Calculated properties

Q: What does revTPSS give for Ca2Ir2AlSi (space group P4mm)?
A: The density of states within about 0.2 eV of the Fermi level is 0.467 states/eV per atom.

Q: What does r2SCAN give for HfSc3Ta4Ga4 (space group I4mm) (-3% uniaxial strain along [100])?
A: The density of states within about 0.4 eV of the Fermi level is 0.658 states/eV per atom and the uniaxial stress, positive in tension is -8.377 GPa.

Task: estimate the PET-OMAD-S (machine-learned potential) result for CaLaPTe (space group R3m).
Answer: elastic constant C44 37.32 GPa, Poisson's ratio (Hill average) 0.285, longitudinal speed of sound in a polycrystal 4.435 km/s, transverse speed of sound in a polycrystal 2.433 km/s and elastic Debye temperature 262.9 K

Task: estimate the PBEsol result for orthorhombic Cu2CdHfSe2Te2 (space group Fmm2) (+1% biaxial strain in the (001) plane, other dimensions held) (remark: without LO-TO splitting).
Answer: top optical phonon 224 cm⁻¹